Computed values

rhombohedral Y2IrPd3 [R-3m] (at 12 GPa) was studied in DFT (LDA), where its DOS within ~0.2 eV of EF equals 0.737 states/eV per atom.